Simulation summary

Within rev-vdW-DF2, solid Ni(tmeda)(acac)2 (molecular crystal, space group Pc, 2 formula units per primitive cell) is found to have a density of 1.352 g/cm³ and a lattice constant along the unique axis of 9.890 Å. solid C13H36Si4 (SMILES C[Si](C)(C)C([Si](C)(C)C)([Si](C)(C)C)[Si](C)(C)C) (molecular solid, space group P213, 4 formula units in the primitive cell) was studied in rev-vdW-DF2, where its density equals 1.052 g/cm³, its lattice constant equals 12.440 Å and its lowest optical phonon wavenumber at Γ equals 29 cm-1. Within rev-vdW-DF2, solid Sn(C5H4NSe)2(Me)2 (C5H4NSe has SMILES [Se-]c1ccccn1) (molecular crystal, space group Pna21, 8 formula units per primitive cell) is found to have a density of 2.099 g/cm³, a shortest lattice constant of 9.364 Å, a middle lattice constant of 10.943 Å and a longest lattice constant of 28.584 Å. Within r²SCAN+rVV10, the P21/c monoclinic phase of HfO₂ with Mg dopants at 3.12% of cation sites and charge-neutralizing O vacancies at 1.56% of sites (coherent with the (001) plane of the polar phase at +2% biaxial strain, in its own most stable orientation, one SQS supercell (Hf₃₁MgO₆₃)) is found to have a density of 9.917 g/cm³ and an effective polar phonon frequency of 345 cm-1. vacancy-compensated Gd-doped Pca2₁ Hf₀.₅Zr₀.₅O₂, Gd on 6.25% of cation sites and vacancies on 1.56% of O sites ((001) film, 0% epitaxial strain, one Hf₁₅Zr₁₅Gd₂O₆₃ SQS supercell) was studied in r²SCAN+rVV10, where its density equals 8.206 g/cm³ and its effective polar phonon frequency equals 301 cm-1. Ce-doped t-HfO₂ (P42/nmc, 6.25% Ce on cation sites) (coherent with the (001) plane of the polar phase at +2% biaxial strain, in its own most stable orientation, one SQS supercell (Hf₃₀Ce₂O₆₄)) was studied in r²SCAN+rVV10 (remark: the tetragonal cell is distorted, and is tetragonal only on average), where its density equals 9.892 g/cm³ and its effective polar phonon frequency equals 335 cm-1. W₅Si₃ as a non-crystalline solid (melt-quench model) was studied in GGA-PBEsol (remark: a learned potential made the glass), where its density equals 14.1 g/cm³ and its volume change from the I4/mcm crystal with as many atoms (uncertain by 0.5 points or more) equals 4.7 %. Within r²SCAN+rVV10, wurtzite GaN with Ca on 25% of the cation sites and Si on 25% of the cation sites (stress-free, one quasi-random Ga24Ca12Si12N48 cell) is found to have a density of 4.545 g/cm³, an effective polar phonon frequency (perpendicular to c) of 498 cm-1 and an effective polar phonon frequency (along c) of 475 cm-1. Within r²SCAN+rVV10, monoclinic HfO₂ (P21/c) with Y on 6.25% of its metal sites, 1.56% of its O sites vacant as charge compensation and an extra 3.12% vacant without it (zero pressure, one Hf₃₀Y₂O₆₁ SQS) is found to have a density of 9.793 g/cm³ and an effective polar phonon frequency of 346 cm-1. wurtzite ZnO with Mg on 50% of the cation sites, with the dopants filling whole columns along c (stress-free, Zn24Mg24O48 cell) was studied in r²SCAN+rVV10, where its density equals 4.311 g/cm³, its effective polar phonon frequency (perpendicular to c) equals 464 cm-1 and its effective polar phonon frequency (along c) equals 422 cm-1. Within r²SCAN+rVV10, tetragonal (P42/nmc) ZrO2 with Ce on 6.25% of the cation sites (clamped to the polar phase's (111) plane at -2% biaxial strain, in its own lowest orientation, one quasi-random Zr30Ce2O64 cell) is found to have a density of 6.213 g/cm³ and an effective polar phonon frequency of 217 cm-1. Within rev-vdW-DF2, Sn(C₁₄H₂₂N₂) in the solid state (molecular crystal, space group Cmcm, 2 formula units per primitive cell) is found to have a density of 1.566 g/cm³, a shortest lattice constant of 6.856 Å, a middle lattice constant of 10.593 Å, a longest lattice constant of 19.690 Å and a lowest optical phonon wavenumber at Γ of 23 cm-1. Within r²SCAN+rVV10, the P21/c monoclinic phase of Hf₀.₂₅Zr₀.₇₅O₂ with Ca dopants at 3.12% of cation sites and charge-neutralizing O vacancies at 1.56% of sites (zero pressure, one Zr₂₄Hf₇CaO₆₃ SQS) is found to have a density of 6.641 g/cm³ and an effective polar phonon frequency of 346 cm-1. Within r²SCAN+rVV10, Al₀.₇₅Sc₀.₂₅N (wurtzite), La content 16.7% of cation sites ((0001) film, +3% epitaxial strain, one Al₂₈Sc₁₂La₈N₄₈ SQS supercell) is found to have a density of 4.082 g/cm³, an effective polar phonon frequency (perpendicular to c) of 458 cm-1 and an effective polar phonon frequency (along c) of 397 cm-1. Within r²SCAN+rVV10, the tetragonal P42/nmc phase of ZrO₂ with La (6.25% of cation sites) and Ti (3.12% of cation sites), charge-balanced by vacancies on 1.56% of the O sublattice (zero pressure, one Zr₂₉La₂TiO₆₃ SQS) is found to have a density of 6.046 g/cm³ and an effective polar phonon frequency of 227 cm-1. Atomic site-swapping disorder in Al₄Ca intermetallic (No. 139) (LRO parameter 0.00, ordered = 1, random = 0) was studied in GGA-PBEsol (remark: the lattice partly rebuilt itself on relaxing; a cell changed shape, which a film might not allow), where its density equals 2.40 g/cm³ and its volume change from the perfect crystal with as many sites (uncertain by 0.5 points or more) equals -1.2 %. Within GGA-PBEsol, random vacancies on the Pd sublattice of Pd₂Al₃ intermetallic (No. 164) (6.0 defects per 100 lattice sites, i.e. 15% of the Pd sublattice) is found to have a density of 5.65 g/cm³ and a volume change from the perfect crystal with as many sites (uncertain by 0.5 points or more) of -2.5 %. GaN (wurtzite), In content 8.33% of cation sites ((0001) film, 0% epitaxial strain, one Ga₄₄In₄N₄₈ SQS supercell) was studied in r²SCAN+rVV10, where its density equals 6.254 g/cm³, its effective polar phonon frequency (perpendicular to c) equals 546 cm-1 and its effective polar phonon frequency (along c) equals 523 cm-1. Within r²SCAN+rVV10, m-HfO₂ (space group P21/c) with substitutional La at 3.12% and Sc at 3.12% of cation sites plus charge-compensating vacancies at 1.56% of O sites (zero pressure, one Hf₃₀LaScO₆₃ SQS) is found to have a density of 9.847 g/cm³ and an effective polar phonon frequency of 338 cm-1. La,F-codoped t-Hf₀.₅Zr₀.₅O₂ (P42/nmc) with 3.12% La on the cation sublattice and 1.56% F on the anion sublattice (zero pressure, one Zr₁₆Hf₁₅LaO₆₃F SQS) was studied in r²SCAN+rVV10, where its density equals 8.158 g/cm³ and its effective polar phonon frequency equals 172 cm-1. m-ZrO₂ (space group P21/c) with uncompensated oxygen vacancies at 3.12% of oxygen sites (Zr₃₂O₆₂ cell at its equilibrium lattice parameters) was studied in r²SCAN+rVV10, where its density equals 5.812 g/cm³ and its effective polar phonon frequency equals 354 cm-1. Random vacancies on the Hf sublattice of hafnium disilicide (No. 63) (5.9 defects per 100 lattice sites, i.e. 18% of the Hf sublattice) was studied in GGA-PBEsol, where its density equals 7.33 g/cm³ and its volume change from the perfect crystal with as many sites (uncertain by 0.5 points or more) equals -3.5 %. tetragonal (P42/nmc) ZrO2 with Se on 6.25% of the anion sites (Zr₃₂O₆₀Se₄ cell at its equilibrium lattice parameters) was studied in r²SCAN+rVV10 (remark: the tetragonal cell is distorted, and is tetragonal only on average), where its density equals 6.024 g/cm³. solid Ti(C8H16O2S)2 (C8H16O2S has SMILES CC(C)([O-])CSCC(C)(C)[O-]) (molecular solid, space group: C2/c, formula units per primitive cell: 2) was studied in rev-vdW-DF2, where its density equals 1.314 g/cm³ and its lattice constant along the unique axis equals 12.008 Å.